Calculated properties

## diamond-cubic Ge, Bi(Ge)–Vac(Ge) center, at the measured lattice, charge -2, spin 1/2, about Cs symmetry, nucleus: Ge with 3 Ge at 2.47 to 2.52 Å, with the most spin, mean of 2 alike
r2SCAN on HSE06 geometries results
remark: probably depends on the cell's size; sensitive to the k-mesh; the isotropic part lacks core polarization
a_iso(⁷³Ge): -120 MHz
⁷³Ge dipolar hyperfine constant T (A∥ = a_iso + 2T): -6.56 MHz

## zinc-blende SiGe [F-43m], Cd on Si's site, an ordered alloy, charge 0, spin 1, about C3v symmetry, nucleus: Ge with 3 Si at 2.37 Å and 1 Cd at 2.50 Å, 4.21 Å from the atom with the most spin
PBEsol on HSE06 geometries results
remark: the ground state is unsure; probably depends on the cell's size; rough, as it's sensitive to the k-mesh; the isotropic part lacks core polarization
a_iso(⁷³Ge): 2.37 MHz
⁷³Ge dipolar hyperfine constant T (A∥ = a_iso + 2T): 0.33 MHz

## tetragonal GeO₂, Ru(Ge) center, charge 0, spin 1, about D2h symmetry, nucleus: Ge with 6 O at 1.86 to 1.92 Å, 2.91 Å from the atom with the most spin, mean of 2 alike
DD-PBE0 on HSE06 geometries results
remark: the isotropic part lacks core polarization
a_iso(⁷³Ge): 3.05 MHz
⁷³Ge dipolar hyperfine constant T (A∥ = a_iso + 2T): 0.08 MHz

## α-Al₂O₃ [R-3c], Ge(Al)–Zn(Al) center, charge -1, spin 1/2, about C3 symmetry, nucleus: Ge with 6 O at 1.99 to 2.07 Å, part of the defect and with the most spin
hybrid DFT (HSE06) results
remark: this charge is never the stable one; the isotropic part lacks core polarization
a_iso(⁷³Ge): -1574 MHz
⁷³Ge dipolar hyperfine constant T (A∥ = a_iso + 2T): -3.29 MHz

## 4H-SiC, defect pair of Ge on the Si site and vanadium on the Si site, 4H polytype, charge 0, spin 1/2, on the hexagonal site of Si and the quasi-cubic site of Si, about Cs symmetry, nucleus: Ge with 4 C at 1.95 to 1.97 Å, part of the defect, 3.14 Å from the atom with the most spin
hybrid DFT (HSE06) results
remark: the isotropic part lacks core polarization
a_iso(⁷³Ge): -0.52 MHz
⁷³Ge dipolar hyperfine constant T (A∥ = a_iso + 2T): 0.16 MHz

## bixbyite In2O3 [Ia-3], Ge on In's site next to Mg on In's site, charge +1, spin 1/2, on the In site with 6 O at a mean 2.18 Å and the In site with 6 O at a mean 2.19 Å, about C1 symmetry, nucleus: Ge with 6 O at 1.91 to 1.98 Å, part of the defect, 5.12 Å from the atom with the most spin
r2SCAN on HSE06 geometries results
remark: a lower, rearranged state exists; the isotropic part lacks core polarization
a_iso(⁷³Ge): 0.32 MHz
⁷³Ge dipolar hyperfine constant T (A∥ = a_iso + 2T): -0.02 MHz

## wurtzite AlN [P6₃mc], Ca(Al)–Ge(Al) center, charge +1, spin 1/2, about C1 symmetry, nucleus: Ge with 4 N at 1.81 to 1.88 Å, part of the defect, 5.25 Å from the atom with the most spin
hybrid DFT (HSE06) results
remark: the isotropic part lacks core polarization
a_iso(⁷³Ge): -0.30 MHz
⁷³Ge dipolar hyperfine constant T (A∥ = a_iso + 2T): -0.04 MHz

## β-Ga2O3 [C2/m], Be on Ga's site next to Ge on Ga's site, charge +1, spin 1/2, on the Ga site with 4 O at a mean 1.84 Å and the Ga site with 4 O at a mean 1.84 Å, about C1 symmetry, nucleus: Ge with 4 O at 1.76 to 1.78 Å, part of the defect, 3.35 Å from the atom with the most spin
DD-PBE0 on HSE06 geometries results
remark: the isotropic part lacks core polarization
a_iso(⁷³Ge): 0.25 MHz
⁷³Ge dipolar hyperfine constant T (A∥ = a_iso + 2T): -0.06 MHz

## baddeleyite (ZrO₂), C(O)–Ge(Zr) center, charge +1, spin 1/2, on the O site with 4 Zr at a mean 2.21 Å, about C1 symmetry, nucleus: Ge with 3 O at 1.78 to 1.81 Å and 1 C at 1.90 Å, part of the defect, 1.9 Å from the atom with the most spin
hybrid DFT (HSE06) results
remark: this charge is never the stable one; the isotropic part lacks core polarization
a_iso(⁷³Ge): 29.0 MHz
⁷³Ge dipolar hyperfine constant T (A∥ = a_iso + 2T): -1.37 MHz

## β-Si₃N₄, Ge(Si)–Si(N) center, charge +2, spin 1/2, on the N site with 3 Si at a mean 1.74 Å, about Cs symmetry, nucleus: Ge with 5 N at 2.50 to 2.87 Å and 3 Si at 2.50 to 2.83 Å, part of the defect and with the most spin
r2SCAN on HSE06 geometries results
remark: the isotropic part lacks core polarization
a_iso(⁷³Ge): 21.0 MHz
⁷³Ge dipolar hyperfine constant T (A∥ = a_iso + 2T): -21.3 MHz